When rock-salt lanthanum monotelluride (Fm-3m, no. 225) is calculated with DFT-PBE, the stiffness matrix element C44 is 8.35 GPa and the Poisson's ratio (Voigt–Reuss–Hill average) is 0.328.
When ordered Ba0.5Sr0.5HfO3 (I-42m, no. 121) (ε_biax = +2% in the (110) plane) is calculated with DFT-PBE, the a is 5.898 angstrom, the length of lattice vector c is 8.568 angstrom, the density ρ is 7.557 g/cm3, the ⟨d_NN⟩ is 2.239 angstrom, the shortest Hf–neighbor distance in the first coordination shell is 2.083 angstrom and the longest Hf–neighbour distance in the first coordination sphere is 2.156 angstrom.